| crystal | space group | method | remark | result |
|---|---|---|---|---|
| amorphous Sc0.9Si0.1O1.55 on GaN | - | r2SCAN | a learned potential made the glass | dielectric layer mass density 3.573 g cm⁻³; optical dielectric constant of the insulator 3.965 |
| AuNi4N | C2/c | r2SCAN | - | principal component of the electric field gradient at the gold site 5.43 ×10²¹ V/m²; ηQ(Au) 0.10; Au quadrupolar coupling magnitude 71.8 MHz; highest nuclear quadrupole resonance frequency of gold 36.0 MHz |
| P4/nmm SnO(001) on Fm-3m PbSe(100) | - | r²SCAN+rVV10 with HSE06 band edges | this method missed its lab check | Ev(film) - Ev(substrate) 0.01 eV; Ec(film) - Ec(substrate) 0.09 eV |
| CsAuBr2F | I4/mmm | r²SCAN shifted to the HSE06 gap+SOC | - | absorption coefficient at 589 nm from direct transitions 35 per μm |